Computed values

Y2ErCs3S6 (C2/m, monoclinic) by r2SCAN+rVV10 => distance between the nearest erbium and sulfur atoms 2.74 angstrom, distance between the nearest yttrium and sulfur atoms 2.76 angstrom, distance between the nearest cesium and sulfur atoms 3.45 angstrom
C28H20N2 (P-1, triclinic) by r2SCAN+rVV10 => average QTAIM atomic volume of C 10.6 Å3, average QTAIM atomic volume of H 6.3 Å3, average QTAIM atomic volume of N 17.8 Å3
PtN2S2 (C2/m, monoclinic) by r2SCAN+rVV10 => m*h,a 1.4 m₀, hole eff. mass (b direction) 1.4 m₀, hole effective mass perpendicular to the ab plane 26 m₀
MoFr2F6 (I4/mmm, tetragonal) by r2SCAN+U => saturation magnetization 0.12 T
GaRu5Mg2B2 (Pmc21, orthorhombic) by r2SCAN => E_form -0.25 eV per atom
C9H7FO2S (P-1, triclinic) by r2SCAN+rVV10 => shear modulus 5.0 GPa, modulus of elasticity 13.4 GPa, ν 0.33, density 1.61 g/cm³, bulk modulus B 12.4 GPa, universal elastic anisotropy index 6.6
Sr3Pd2Au (Cmmm) by r2SCAN => mean Bader charge on strontium atoms 1.32 e, mean Bader charge on palladium atoms -1.35 e, mean Bader charge on gold atoms -1.27 e
Bi2Pd9Ca (P4/mmm, tetragonal) by r2SCAN => L* 84, a* (CIELAB colour) -2, b* (CIELAB color) 2, CIE 1976 a,b chroma 3
SrMgMnP2O8 (P-1, triclinic) by r2SCAN+U => shear modulus 33.4 GPa, modulus of elasticity 88.2 GPa, ν 0.32, density 3.77 g/cm³, bulk modulus B 76.4 GPa, universal elastic anisotropy index 2.8
RhInSr2O6 (P21/c, monoclinic) by r2SCAN => distance between the nearest rhodium and oxygen atoms 1.92 angstrom, distance between the nearest indium and oxygen atoms 2.13 angstrom, distance between the nearest strontium and oxygen atoms 2.49 angstrom
C22H18 (P-1) by r2SCAN+rVV10 => E_form 0.06 eV per atom
Ag6TeS2 (C2/c, monoclinic) by r2SCAN => E_form -0.09 eV per atom